We ran DFT (LDA) on the (001) surface of YP in Fm-3m (11.2 Å film) and found that its density of electronic states g(E) within roughly 0.2 eV on either side of the Fermi level is 0.102 states/eV per atom.

When Cd2 Eu3 Hg2 Lu1 in P-4m2 is calculated with MACE-MPA-0 (machine-learned potential), the volume is 28.8 Å³ per atom.

We ran DFT (LDA) on Ti1 W2 (001) in Fmmm (6.7 Å film) and found that its WF is 5.30 eV.

When S2 Si1 Ta2 in R-3m is calculated with PBE+D3(BJ), the volume is 18.2 Å³ per atom.

We ran PBE0 on the O_{i}^{×} defect in Ag2 O1 in P4_2/nnm (under +1.5% of biaxial strain in the (001) plane, 24-atom cell) and found that its theoretical E_LUMO − E_HOMO is 0.000 eV.

We ran revPBE on W substituting for Nb (3-fold site) in Ta2NbN3 in P3 (1 in 6) (remark: doubtful: it includes the strain energy of another functional's geometry) and found that its substitution energy E_sub is 1.77 eV.

We ran GLLB-SC on Mo1 S5 Te3 W3 in Pm (remark: doubtful) and found that its average electron effective mass is 0.80 m0.

When Ag1 In1 Ni1 (11-20) in P3m1 (8.9 Å film) is calculated with DFT (r2SCAN), the theoretical energy gap is 0.00 eV.